Compound  Space group  Case  Theory  Density of states N(E) averaged over approximately EF ± 0.4 eV [states/eV per atom]  Degree of spin polarisation around EF [%]  M_tot per cell [Bohr magnetons]  Largest atomic spin magnetic moment [Bohr magnetons]
Ir2CoAl3  P4/mmm, tetragonal  neutral Co antisite on the Ir site, 24-atom cell  r2SCAN-L  0.253  32.84  1.683  0.576